amorphous SiO2 with 4.1 OH per nm², reaction O-H* + MgCp2 → O-Mg(C5H5)* + CpH (first ligand exchange), 1.45 nm² cell by HSE06-D3(BJ)//r2SCAN+rVV10 with a ωB97M-V cluster correction (remark: not checked against measurements; a ligand has slipped in that state; one patch of a glass that a learned potential made; the reference surface relaxed to a lower form) → reactant adsorption energy (negative if bound) -1.11 eV